Simulation summary

Al$_3$Ru$_2$ (#139), vacancy-mediated Sc diffusion, on Ru's site, paired with a vacancy of Ru, rich limits set by the pure elements or spontaneous vacancies, ignoring other compounds by PBEsol on r2SCAN geometries (remark: the same calculation in r2SCAN missed its lab check; a structure wasn't relaxed in its final electronic state; an upper bound; diffusion in real samples may be far faster) -> activation energy for diffusion including vacancy formation in the ruthenium-rich limit 5.14 eV, activation energy for diffusion including vacancy formation in the aluminum-rich limit 3.47 eV
palladium silicide (#189), vacancy-mediated Be diffusion, on Pd's site, paired with a vacancy of Pd, rich limits set by the pure elements or spontaneous vacancies, ignoring other compounds by optB86b-vdW on r2SCAN geometries (remark: the same calculation in r2SCAN missed its lab check; the whole cell distorts, so it may depend on the cell's size; diffusion in real samples may be far faster) -> activation energy for diffusion including vacancy formation in the palladium-rich limit 2.45 eV, activation energy for diffusion including vacancy formation in the silicon-rich limit 1.44 eV
divanadium nitride (#162), vacancy-mediated Mg diffusion, on V's site, paired with a vacancy of V, rich limits set by the pure elements or spontaneous vacancies, ignoring other compounds by PBEsol on r2SCAN geometries (remark: the same calculation in r2SCAN missed its lab check; diffusion in real samples may be far faster) -> activation energy for diffusion including vacancy formation in the vanadium-rich limit 5.58 eV, activation energy for diffusion including vacancy formation in the nitrogen-rich limit 3.89 eV
hafnium nitride (#225), vacancy-mediated Ge diffusion, on N's site, paired with a vacancy of N, rich limits set by the pure elements or spontaneous vacancies, ignoring other compounds by RPBE on r2SCAN geometries (remark: the same calculation in r2SCAN missed its lab check; diffusion in real samples may be far faster) -> activation energy for diffusion including vacancy formation in the hafnium-rich limit 3.23 eV, activation energy for diffusion including vacancy formation in the nitrogen-rich limit 3.99 eV